Simulation summary

r²SCAN+D3(BJ) predicts that ordered GaTe0.125Se0.625S0.25 (Pm) has a lattice parameter a of 6.481 Å, a lattice parameter b of 3.758 Å and a c-axis length of 16.20 Å.

HSE06 gives tetragonal perovskite CsSrCl3 a lattice parameter a of 7.909 Å, a c-axis length of 5.765 Å, a density of 3.010 g/cc, an avg. NN distance rNN of 3.018 Å and a shortest interatomic distance of 2.873 Å.